Simulation summary

Formula  Symmetry  Case  Theory  Remark  Result  experimental value
cubic zirconium nitride  -  (001)-plane biaxial strain: -3%  DFT (PBEsol)  without LO-TO splitting  maximum zone-center phonon frequency (no LO-TO splitting) 588 cm-1  -
PtCu3  Pm-3m  pressure: 12 GPa  MEAM (force field)  -  cell volume per atom 11.9 Å3/atom  -
C  Fd-3m  -1.6% biaxial strain in the (001) plane  DFT (PBEsol)  -  mass per unit volume 3.664 g/cm3; mean nearest-neighbour (NN) spacing 1.524 Å; shortest bond length from C to its first coordination sphere 1.524 Å; maximum distance from C to its first-shell neighbors 1.524 Å; strain perpendicular to the (001) plane 0.428 %  unstrained C (diamond, Fd-3m): density = 3.52 g/cm³ (300 K)
rock-salt TiN  Fm-3m  -  DFT (PBE)  -  density of states within about 0.4 eV of the Fermi energy 0.420 states/eV per atom  -